Simulation summary

When Cs2 F6 Na1 Zn1 [Fm-3m] is calculated with r2SCAN meta-GGA, the bulk modulus B is 43 GPa. We ran PET-OMat-S (machine-learned potential) on La2Li3AlGa4 [P-4m2] and found that its bulk modulus B is 50 GPa. We ran GGA-PBEsol on Cu2 In3 Sn2 [C2/m] and found that its bulk modulus B is 64 GPa. When Ag1 In1 Sr1 [P-62m] is calculated with r2SCAN meta-GGA, the bulk modulus B is 43 GPa. When VHg5Ag2 [I4/mmm] is calculated with GGA-PBEsol, the bulk modulus B is 89 GPa. When Ti3ZrBi2P2 [P-6m2] (P3m1 order with 23% unlike pairs) is calculated with GGA-PBEsol, the bulk modulus B is 114 GPa. We ran GGA-PBEsol on Ru3Sn4 [R-3m] and found that its bulk modulus B is 153 GPa. We ran r2SCAN meta-GGA on Al1 Rh4 Sc2 Tl1 [P4/mmm] and found that its bulk modulus B is 169 GPa. We ran GGA-PBEsol on Co2 Pd1 Sn4 [C2/m] and found that its bulk modulus B is 121 GPa. When Cr1 F6 Ga1 In1 [C2] is calculated with GGA-PBEsol, the bulk modulus B is 31 GPa. When In5N2As2Sb [Cm] is calculated with PET-MAD-S 1.6 (machine-learned potential), the bulk modulus B is 72 GPa. When gallium arsenate (GaAsO4) [C222_1] is calculated with r2SCAN meta-GGA, the bulk modulus B is 19 GPa.